Computed values

| compound | system | functional | remark | min E_seg vs. substitutional solute in bulk Rh (E_seg < 0: segregation favored) [eV] |
|---|---|---|---|---|
| Co at the Σ9 (221)[1-10] symmetric tilt grain boundary in fcc Rh | one solute atom per 0.87 nm² | r2SCAN | this method missed its lab check | -0.09 |
| P segregant at the Ti-terminated Rh(111)/TiN(111) coincidence interface | interfacial solute density of one atom per 1.00 nm², 16:13 surface cells in coincidence at 13.9°, TiN side strained by -0.4% and -0.4% | RPBE | not checked against measurements; an idealized interface, with no sites tried inside the TiN | -0.61 |